Computed values

## V2AlN [R-3m], neutral Al vacancy, 28-atom cell
HSEsol results
density of states within about 0.4 eV of the Fermi energy: 0.637 states/eV per atom